* R-type MoS2 homobilayer with AbA AbA stacking, +4% equibiaxial strain, bottom-up stacking notation, uppercase anions: DFT-LDA (remark: not checked against measurements) energy difference ΔE with respect to the AbA BcB stacking order 83.43 meV per unit cell, distance from the top atomic plane of the lower layer to the bottom atomic plane of the upper layer 3.641 Å
* In-Zn-O in the amorphous phase (In:Zn at. ratio 2:1), O atom (bonded to 3 In and 1 Zn; 3.33 Å from the defect) at an O vacancy holding one H (charge -1; as H on metal; the missing O was bonded to 3 In and 1 Zn; nearest metals Zn at 1.8 Å, In at 1.8 Å, In at 2.2 Å, Zn at 2.9 Å and In at 3.2 Å): LAK on r2SCAN geometries (remark: such values missed their lab check; a learned potential made the glass; it may ionize in a larger cell; metals trap two of the electrons, and in HSE06 such forms are almost never as stable as charge +1) C_Q (e²qQ/h) of ¹⁷O 2.24 MHz
* isolated Cu adatom on W(110) with 25% Ni in the top layer: transition-state theory on r2SCAN+rVV10 (remark: not checked against measurements; the added element's arrangement is assumed) per-path rate constant for hopping in the lowest-barrier direction at 25 °C 840 s⁻¹, per-path rate constant for hopping in the lowest-barrier direction at 100 °C 67000 s⁻¹, per-path rate constant for hopping in the lowest-barrier direction at 250 °C 1e+07 s⁻¹, per-path rate constant for hopping in the lowest-barrier direction at 400 °C 1.6e+08 s⁻¹
* an isolated pair of neutral P and As atoms, lowest electronic state found, spin-unrestricted: scalar-relativistic r2SCAN excess of α over β electrons at an interatomic distance of 0.2 Å 2, excess of α over β electrons at an interatomic distance of 0.25 Å 4, excess of α over β electrons at an interatomic distance of 0.3 Å 2, excess of α over β electrons at an interatomic distance of 0.35 Å 2, excess of α over β electrons at an interatomic distance of 0.4 Å 2, excess of α over β electrons at an interatomic distance of 0.45 Å 2
* dissociation of adsorbed Al(N(CH3)2)(Me-amd) into Al(N(CH3)2)* and Me-amd* on Al/Sc-terminated Al3Sc(111), Me-amd: N,N'-dimethylacetamidinate: RPBE//rev-vdW-DF2 (remark: this method puts whole depositions too far uphill) reaction energy relative to isolated adsorbed species, without coadsorbate interactions 0.76 eV
* zinc-blende InP in F-43m, Ca on In's site, charge -1, no free-carrier scattering, 1e20 defects/cm³: PBEsol (partly with r2SCAN force constants) + T-matrix and Boltzmann transport (remark: the same calculation in r2SCAN missed its lab check on dopants that give free carriers; the defect's scattering is probably a little low) average phonon-defect scattering rate at 0.5 THz 0.25 ns⁻¹, average phonon-defect scattering rate at 1 THz 7.5 ns⁻¹, average phonon-defect scattering rate at 1.5 THz 83 ns⁻¹, average phonon-defect scattering rate at 2 THz 42 ns⁻¹, average phonon-defect scattering rate at 3 THz 8.2 ns⁻¹
* gas-phase dissociation Rh(allyl)(CO) → Rh(allyl) + CO: r2SCAN-D4//ωB97X-D3(BJ) (remark: not checked against measurements) BDE(0 K) 2.34 eV
* H-covered Ru(0001) (1 ML, fcc sites), H2 adsorbed, A = 1.01 nm², P = 10 Pa: transition-state theory on rev-vdW-DF2//r2SCAN+rVV10 (remark: not checked against measurements) log10(equilibrium coverage) of the molecularly adsorbed species at 250 °C, as a fraction of sites and with reactions neglected -6.4